* Lu<sub>2</sub>Si<sub>2</sub>O<sub>7</sub> [Fd-3m]: HSE06 minimum optical phonon frequency ω<sub>min</sub> at the Γ point (imaginary modes negative) 42.46 1/cm
* BaNi<sub>2</sub>P<sub>2</sub> [I4/mmm]: optPBE-vdW minimum optical phonon frequency ω<sub>min</sub> at the Γ point (imaginary modes negative) 93.67 1/cm
* Co2Al2Ge [P-3m1]: HSE12 minimum optical phonon frequency ω<sub>min</sub> at the Γ point (imaginary modes negative) 168.2 1/cm
* Ga<sub>3</sub>Al<sub>2</sub>BAs<sub>6</sub> [P3m1], +0.8% equibiaxial strain in (0001): HSE06 minimum optical phonon frequency ω<sub>min</sub> at the Γ point (imaginary modes negative) 43.86 1/cm
* RhNaF6 [R-3]: SevenNet-0 (machine-learned potential) (remark: doubtful: it relaxed to a cell whose proportions differ from the given one's by over 8%) minimum optical phonon frequency ω<sub>min</sub> at the Γ point (imaginary modes negative) 42.27 1/cm
* BaMgCu<sub>2</sub>P<sub>2</sub> [P-3m1], +1% equibiaxial strain in (11-20): PBEsol minimum optical phonon frequency ω<sub>min</sub> at the Γ point (imaginary modes negative) 79.56 1/cm
* TaAlRu<sub>3</sub> [Cmcm]: SevenNet-0 (machine-learned potential) minimum optical phonon frequency ω<sub>min</sub> at the Γ point (imaginary modes negative) 22.10 1/cm
* Ga<sub>3</sub>B<sub>4</sub>P<sub>7</sub> [I-4m2], at a pressure of 1.5 GPa: MACE-MPA-0 (machine-learned potential) minimum optical phonon frequency ω<sub>min</sub> at the Γ point (imaginary modes negative) 71.75 1/cm
* YScIn<sub>2</sub>N<sub>4</sub> [P4/mmm], +2.4% equibiaxial strain in (001): PBEsol (remark: doubtful) minimum optical phonon frequency ω<sub>min</sub> at the Γ point (imaginary modes negative) -168.1 1/cm
* K<sub>2</sub>AgSb [Cmcm], -1.5% [100] uniaxial strain: r2SCAN minimum optical phonon frequency ω<sub>min</sub> at the Γ point (imaginary modes negative) 55.55 1/cm, direction-averaged optical dielectric constant 6.497, orientationally averaged refractive index in the long-wavelength limit 2.549
* RuNi<sub>2</sub>Al<sub>3</sub> [P4/mmm]: PET-OMat-S (machine-learned potential) minimum optical phonon frequency ω<sub>min</sub> at the Γ point (imaginary modes negative) 128.5 1/cm
* Al<sub>3</sub>BP<sub>3</sub>As [Pmm2], +0.75% equibiaxial strain in (001): r2SCAN minimum optical phonon frequency ω<sub>min</sub> at the Γ point (imaginary modes negative) 103.3 1/cm
* Rb<sub>2</sub>TlKH<sub>4</sub> [Cmmm]: r2SCAN minimum optical phonon frequency ω<sub>min</sub> at the Γ point (imaginary modes negative) -233.5 1/cm
* SrAuSb [P-6m2]: PET-MAD-S 1.6 (machine-learned potential) minimum optical phonon frequency ω<sub>min</sub> at the Γ point (imaginary modes negative) 36.06 1/cm
* MgInZr<sub>8</sub>Cu<sub>2</sub> [I4/mmm]: r2SCAN minimum optical phonon frequency ω<sub>min</sub> at the Γ point (imaginary modes negative) 74.45 1/cm
* Y<sub>2</sub>SeH<sub>4</sub> [R-3m], at the lattice parameters of Y<sub>2</sub>SH<sub>4</sub>: PBEsol minimum optical phonon frequency ω<sub>min</sub> at the Γ point (imaginary modes negative) 123.9 1/cm